First-principles data

Q: What does r²SCAN give for cubic CrTeS in F-43m, cubic (at 300 K)?
A: The 50% quantile of the κL-weighted phonon frequency distribution for a 100 nm grain size is 32 cm⁻¹ and the 90% quantile of the κL-weighted phonon frequency distribution for a 100 nm grain size is 85 cm⁻¹.